Task: estimate the r²SCAN+rVV10 result for amorphous Hf0.65Zr0.19Y0.11Ti0.05O1.94 (remark: a learned potential made the glass).
Answer: harmonic lattice specific heat C$_{V}$ at 500 K 0.372 kJ/(kg K) and harmonic lattice specific heat C$_{V}$ at 600 K 0.384 kJ/(kg K)

Q: What does r²SCAN give for a-Fe$_{0.57}$Ni$_{0.27}$Ta$_{0.16}$ (remark: a learned potential made the glass; some cells are partly ordered)?
A: The harmonic lattice specific heat C$_{V}$ at 100 K is 0.190 kJ/(kg K), the harmonic lattice specific heat C$_{V}$ at 150 K is 0.249 kJ/(kg K), the harmonic lattice specific heat C$_{V}$ at 200 K is 0.278 kJ/(kg K), the harmonic lattice specific heat C$_{V}$ at 250 K is 0.294 kJ/(kg K), the harmonic lattice specific heat C$_{V}$ at room temperature is 0.303 kJ/(kg K) and the harmonic lattice specific heat C$_{V}$ at 400 K is 0.312 kJ/(kg K).

Task: estimate the r²SCAN+rVV10 result for amorphous Hf77Si15Zr8 oxynitride with 22% N (remark: a learned potential made the glass).
Answer: harmonic lattice specific heat C$_{V}$ at 500 K 0.346 kJ/(kg K) and harmonic lattice specific heat C$_{V}$ at 600 K 0.359 kJ/(kg K)

Task: estimate the r²SCAN result for a-Fe$_{0.85}$Co$_{0.05}$P$_{0.1}$ (remark: a learned potential made the glass; some cells are partly ordered).
Answer: harmonic lattice specific heat C$_{V}$ at 100 K 0.243 kJ/(kg K), harmonic lattice specific heat C$_{V}$ at 150 K 0.336 kJ/(kg K), harmonic lattice specific heat C$_{V}$ at 200 K 0.384 kJ/(kg K), harmonic lattice specific heat C$_{V}$ at 250 K 0.410 kJ/(kg K), harmonic lattice specific heat C$_{V}$ at room temperature 0.426 kJ/(kg K) and harmonic lattice specific heat C$_{V}$ at 400 K 0.444 kJ/(kg K)

Q: What does r²SCAN+rVV10 give for melt-quenched amorphous Ta$_{0.5}$Bi$_{0.3}$Ti$_{0.12}$Nb$_{0.08}$O$_{2.14}$ (remark: a learned potential made the glass)?
A: The harmonic lattice specific heat C$_{V}$ at 500 K is 0.347 kJ/(kg K) and the harmonic lattice specific heat C$_{V}$ at 600 K is 0.359 kJ/(kg K).

Task: estimate the r²SCAN+rVV10 result for melt-quenched amorphous Sb$_{0.53}$Te$_{0.22}$Se$_{0.07}$S$_{0.18}$ (remark: a learned potential made the glass).
Answer: harmonic lattice specific heat C$_{V}$ at 100 K 0.185 kJ/(kg K), harmonic lattice specific heat C$_{V}$ at 150 K 0.210 kJ/(kg K), harmonic lattice specific heat C$_{V}$ at 200 K 0.222 kJ/(kg K), harmonic lattice specific heat C$_{V}$ at 250 K 0.228 kJ/(kg K), harmonic lattice specific heat C$_{V}$ at room temperature 0.231 kJ/(kg K) and harmonic lattice specific heat C$_{V}$ at 400 K 0.235 kJ/(kg K)

Task: estimate the r²SCAN+rVV10 result for melt-quenched amorphous Bi$_{0.65}$Ta$_{0.22}$W$_{0.13}$O$_{1.915}$ (remark: a learned potential made the glass).
Answer: harmonic lattice specific heat C$_{V}$ at 500 K 0.287 kJ/(kg K) and harmonic lattice specific heat C$_{V}$ at 600 K 0.295 kJ/(kg K)

Q: What does r²SCAN+rVV10 give for melt-quenched amorphous Ga$_{0.53}$Zn$_{0.33}$W$_{0.14}$O$_{1.545}$ (remark: a learned potential made the glass)?
A: The harmonic lattice specific heat C$_{V}$ at 500 K is 0.517 kJ/(kg K) and the harmonic lattice specific heat C$_{V}$ at 600 K is 0.535 kJ/(kg K).

Task: estimate the r²SCAN result for a-Fe$_{0.57}$Nb$_{0.18}$B$_{0.25}$ (remark: a learned potential made the glass).
Answer: harmonic lattice specific heat C$_{V}$ at 100 K 0.210 kJ/(kg K), harmonic lattice specific heat C$_{V}$ at 150 K 0.298 kJ/(kg K), harmonic lattice specific heat C$_{V}$ at 200 K 0.352 kJ/(kg K), harmonic lattice specific heat C$_{V}$ at 250 K 0.387 kJ/(kg K), harmonic lattice specific heat C$_{V}$ at room temperature 0.411 kJ/(kg K) and harmonic lattice specific heat C$_{V}$ at 400 K 0.438 kJ/(kg K)

Q: What does r²SCAN+rVV10 give for amorphous SrTiO3 (remark: a learned potential made the glass)?
A: The harmonic lattice specific heat C$_{V}$ at 500 K is 0.611 kJ/(kg K) and the harmonic lattice specific heat C$_{V}$ at 600 K is 0.630 kJ/(kg K).

Q: What does r²SCAN+rVV10 give for melt-quenched amorphous Al$_{0.84}$Hf$_{0.16}$O$_{1.58}$ (remark: a learned potential made the glass)?
A: The harmonic lattice specific heat C$_{V}$ at 100 K is 0.171 kJ/(kg K), the harmonic lattice specific heat C$_{V}$ at 150 K is 0.293 kJ/(kg K), the harmonic lattice specific heat C$_{V}$ at 200 K is 0.401 kJ/(kg K), the harmonic lattice specific heat C$_{V}$ at 250 K is 0.489 kJ/(kg K), the harmonic lattice specific heat C$_{V}$ at room temperature is 0.558 kJ/(kg K) and the harmonic lattice specific heat C$_{V}$ at 400 K is 0.653 kJ/(kg K).

Task: estimate the r²SCAN+rVV10 result for melt-quenched amorphous SiAlO$_{x}$N$_{y}$ (Si:Al = 76:24, O:N = 95:5) (remark: a learned potential made the glass).
Answer: harmonic lattice specific heat C$_{V}$ at 100 K 0.255 kJ/(kg K), harmonic lattice specific heat C$_{V}$ at 150 K 0.411 kJ/(kg K), harmonic lattice specific heat C$_{V}$ at 200 K 0.542 kJ/(kg K), harmonic lattice specific heat C$_{V}$ at 250 K 0.653 kJ/(kg K), harmonic lattice specific heat C$_{V}$ at room temperature 0.745 kJ/(kg K) and harmonic lattice specific heat C$_{V}$ at 400 K 0.885 kJ/(kg K)

Task: estimate the r²SCAN+rVV10 result for amorphous Ag6Te87Se7 (remark: a learned potential made the glass).
Answer: harmonic lattice specific heat C$_{V}$ at 100 K 0.174 kJ/(kg K), harmonic lattice specific heat C$_{V}$ at 150 K 0.189 kJ/(kg K), harmonic lattice specific heat C$_{V}$ at 200 K 0.195 kJ/(kg K), harmonic lattice specific heat C$_{V}$ at 250 K 0.197 kJ/(kg K), harmonic lattice specific heat C$_{V}$ at room temperature 0.199 kJ/(kg K) and harmonic lattice specific heat C$_{V}$ at 400 K 0.200 kJ/(kg K)

Task: estimate the r²SCAN+rVV10 result for melt-quenched amorphous Zr$_{0.69}$Nb$_{0.21}$Ge$_{0.05}$Te$_{0.05}$O$_{2.105}$ (remark: a learned potential made the glass).
Answer: harmonic lattice specific heat C$_{V}$ at 100 K 0.179 kJ/(kg K), harmonic lattice specific heat C$_{V}$ at 150 K 0.281 kJ/(kg K), harmonic lattice specific heat C$_{V}$ at 200 K 0.360 kJ/(kg K), harmonic lattice specific heat C$_{V}$ at 250 K 0.418 kJ/(kg K), harmonic lattice specific heat C$_{V}$ at room temperature 0.460 kJ/(kg K) and harmonic lattice specific heat C$_{V}$ at 400 K 0.515 kJ/(kg K)

Task: estimate the r²SCAN+rVV10 result for melt-quenched amorphous Ge$_{0.23}$Te$_{0.4}$Se$_{0.37}$ (remark: a learned potential made the glass).
Answer: harmonic lattice specific heat C$_{V}$ at 100 K 0.190 kJ/(kg K), harmonic lattice specific heat C$_{V}$ at 150 K 0.220 kJ/(kg K), harmonic lattice specific heat C$_{V}$ at 200 K 0.234 kJ/(kg K), harmonic lattice specific heat C$_{V}$ at 250 K 0.242 kJ/(kg K), harmonic lattice specific heat C$_{V}$ at room temperature 0.246 kJ/(kg K) and harmonic lattice specific heat C$_{V}$ at 400 K 0.251 kJ/(kg K)

Q: What does r²SCAN give for a-Ti$_{0.55}$Al$_{0.27}$Nb$_{0.18}$ (remark: a learned potential made the glass; some cells are partly ordered)?
A: The harmonic lattice specific heat C$_{V}$ at 500 K is 0.479 kJ/(kg K) and the harmonic lattice specific heat C$_{V}$ at 600 K is 0.484 kJ/(kg K).

Task: estimate the r²SCAN+rVV10 result for melt-quenched amorphous SiCaO$_{x}$N$_{y}$ (Si:Ca = 79:21, O:N = 64:36) (remark: a learned potential made the glass).
Answer: harmonic lattice specific heat C$_{V}$ at 100 K 0.242 kJ/(kg K), harmonic lattice specific heat C$_{V}$ at 150 K 0.392 kJ/(kg K), harmonic lattice specific heat C$_{V}$ at 200 K 0.519 kJ/(kg K), harmonic lattice specific heat C$_{V}$ at 250 K 0.626 kJ/(kg K), harmonic lattice specific heat C$_{V}$ at room temperature 0.714 kJ/(kg K) and harmonic lattice specific heat C$_{V}$ at 400 K 0.845 kJ/(kg K)

Task: estimate the r²SCAN+rVV10 result for melt-quenched amorphous Hf$_{0.76}$Ti$_{0.13}$La$_{0.11}$O$_{1.945}$ (remark: a learned potential made the glass).
Answer: harmonic lattice specific heat C$_{V}$ at 500 K 0.349 kJ/(kg K) and harmonic lattice specific heat C$_{V}$ at 600 K 0.361 kJ/(kg K)

Q: What does r²SCAN+rVV10 give for melt-quenched amorphous SiYAlO$_{x}$N$_{y}$ (Si:Y:Al = 70:24:6, O:N = 50:50) (remark: a learned potential made the glass)?
A: The harmonic lattice specific heat C$_{V}$ at 100 K is 0.197 kJ/(kg K), the harmonic lattice specific heat C$_{V}$ at 150 K is 0.321 kJ/(kg K), the harmonic lattice specific heat C$_{V}$ at 200 K is 0.428 kJ/(kg K), the harmonic lattice specific heat C$_{V}$ at 250 K is 0.517 kJ/(kg K), the harmonic lattice specific heat C$_{V}$ at room temperature is 0.591 kJ/(kg K) and the harmonic lattice specific heat C$_{V}$ at 400 K is 0.699 kJ/(kg K).

Q: What does r²SCAN+rVV10 give for melt-quenched amorphous Ge$_{0.25}$As$_{0.14}$Te$_{0.06}$Se$_{0.55}$ (remark: a learned potential made the glass)?
A: The harmonic lattice specific heat C$_{V}$ at 500 K is 0.307 kJ/(kg K) and the harmonic lattice specific heat C$_{V}$ at 600 K is 0.308 kJ/(kg K).

Task: estimate the r²SCAN result for a-Ti$_{0.58}$Ca$_{0.24}$La$_{0.12}$W$_{0.06}$ (remark: a learned potential made the glass; the alloy has partly unmixed).
Answer: harmonic lattice specific heat C$_{V}$ at 500 K 0.376 kJ/(kg K) and harmonic lattice specific heat C$_{V}$ at 600 K 0.378 kJ/(kg K)

Q: What does r²SCAN+rVV10 give for melt-quenched amorphous Ta$_{0.84}$Zr$_{0.16}$O$_{2.42}$ (remark: a learned potential made the glass)?
A: The harmonic lattice specific heat C$_{V}$ at 500 K is 0.366 kJ/(kg K) and the harmonic lattice specific heat C$_{V}$ at 600 K is 0.379 kJ/(kg K).

Q: What does r²SCAN+rVV10 give for melt-quenched amorphous Zn$_{0.61}$Ga$_{0.26}$W$_{0.13}$O$_{1.39}$ (remark: a learned potential made the glass)?
A: The harmonic lattice specific heat C$_{V}$ at 500 K is 0.513 kJ/(kg K) and the harmonic lattice specific heat C$_{V}$ at 600 K is 0.529 kJ/(kg K).

Q: What does r²SCAN+rVV10 give for melt-quenched amorphous Hf$_{0.18}$Ti$_{0.07}$Te$_{0.75}$O$_{2}$ (remark: a learned potential made the glass)?
A: The harmonic lattice specific heat C$_{V}$ at 100 K is 0.169 kJ/(kg K), the harmonic lattice specific heat C$_{V}$ at 150 K is 0.238 kJ/(kg K), the harmonic lattice specific heat C$_{V}$ at 200 K is 0.289 kJ/(kg K), the harmonic lattice specific heat C$_{V}$ at 250 K is 0.327 kJ/(kg K), the harmonic lattice specific heat C$_{V}$ at room temperature is 0.355 kJ/(kg K) and the harmonic lattice specific heat C$_{V}$ at 400 K is 0.391 kJ/(kg K).

Task: estimate the r²SCAN result for a-W$_{0.77}$Zr$_{0.13}$B$_{0.1}$ (remark: a learned potential made the glass).
Answer: harmonic lattice specific heat C$_{V}$ at 500 K 0.156 kJ/(kg K) and harmonic lattice specific heat C$_{V}$ at 600 K 0.158 kJ/(kg K)

Task: estimate the r²SCAN+rVV10 result for melt-quenched amorphous SiAlSrO$_{x}$N$_{y}$ (Si:Al:Sr = 58:33:9, O:N = 50:50) (remark: a learned potential made the glass).
Answer: harmonic lattice specific heat C$_{V}$ at 500 K 0.886 kJ/(kg K) and harmonic lattice specific heat C$_{V}$ at 600 K 0.942 kJ/(kg K)

Task: estimate the r²SCAN+rVV10 result for melt-quenched amorphous Si$_{0.7}$Ge$_{0.3}$O$_{2}$ (remark: a learned potential made the glass; the cells have voids).
Answer: harmonic lattice specific heat C$_{V}$ at 100 K 0.243 kJ/(kg K), harmonic lattice specific heat C$_{V}$ at 150 K 0.370 kJ/(kg K), harmonic lattice specific heat C$_{V}$ at 200 K 0.474 kJ/(kg K), harmonic lattice specific heat C$_{V}$ at 250 K 0.561 kJ/(kg K), harmonic lattice specific heat C$_{V}$ at room temperature 0.633 kJ/(kg K) and harmonic lattice specific heat C$_{V}$ at 400 K 0.743 kJ/(kg K)

Task: estimate the r²SCAN+rVV10 result for melt-quenched amorphous Ge$_{0.5}$Pb$_{0.36}$Al$_{0.14}$O$_{1.57}$ (remark: a learned potential made the glass).
Answer: harmonic lattice specific heat C$_{V}$ at 100 K 0.170 kJ/(kg K), harmonic lattice specific heat C$_{V}$ at 150 K 0.231 kJ/(kg K), harmonic lattice specific heat C$_{V}$ at 200 K 0.278 kJ/(kg K), harmonic lattice specific heat C$_{V}$ at 250 K 0.314 kJ/(kg K), harmonic lattice specific heat C$_{V}$ at room temperature 0.342 kJ/(kg K) and harmonic lattice specific heat C$_{V}$ at 400 K 0.380 kJ/(kg K)

Q: What does r²SCAN+rVV10 give for melt-quenched amorphous Hf$_{0.84}$Ti$_{0.16}$O$_{2}$ (remark: a learned potential made the glass)?
A: The harmonic lattice specific heat C$_{V}$ at 500 K is 0.351 kJ/(kg K) and the harmonic lattice specific heat C$_{V}$ at 600 K is 0.363 kJ/(kg K).

Task: estimate the r²SCAN+rVV10 result for melt-quenched amorphous silicon-carbon (60 at.% Si and 40 at.% C, 2.468 g/cc) (remark: a learned potential made the glass).
Answer: harmonic lattice specific heat C$_{V}$ at 100 K 0.205 kJ/(kg K), harmonic lattice specific heat C$_{V}$ at 150 K 0.381 kJ/(kg K), harmonic lattice specific heat C$_{V}$ at 200 K 0.535 kJ/(kg K), harmonic lattice specific heat C$_{V}$ at 250 K 0.660 kJ/(kg K), harmonic lattice specific heat C$_{V}$ at room temperature 0.757 kJ/(kg K) and harmonic lattice specific heat C$_{V}$ at 400 K 0.889 kJ/(kg K)

Task: estimate the r²SCAN result for a-Co$_{0.65}$Fe$_{0.05}$B$_{0.25}$P$_{0.05}$ (remark: a learned potential made the glass).
Answer: harmonic lattice specific heat C$_{V}$ at 100 K 0.221 kJ/(kg K), harmonic lattice specific heat C$_{V}$ at 150 K 0.324 kJ/(kg K), harmonic lattice specific heat C$_{V}$ at 200 K 0.389 kJ/(kg K), harmonic lattice specific heat C$_{V}$ at 250 K 0.432 kJ/(kg K), harmonic lattice specific heat C$_{V}$ at room temperature 0.461 kJ/(kg K) and harmonic lattice specific heat C$_{V}$ at 400 K 0.495 kJ/(kg K)

Task: estimate the r²SCAN+rVV10 result for melt-quenched amorphous In$_{0.73}$Si$_{0.14}$W$_{0.13}$O$_{1.765}$ (remark: a learned potential made the glass).
Answer: harmonic lattice specific heat C$_{V}$ at 100 K 0.167 kJ/(kg K), harmonic lattice specific heat C$_{V}$ at 150 K 0.240 kJ/(kg K), harmonic lattice specific heat C$_{V}$ at 200 K 0.296 kJ/(kg K), harmonic lattice specific heat C$_{V}$ at 250 K 0.338 kJ/(kg K), harmonic lattice specific heat C$_{V}$ at room temperature 0.370 kJ/(kg K) and harmonic lattice specific heat C$_{V}$ at 400 K 0.411 kJ/(kg K)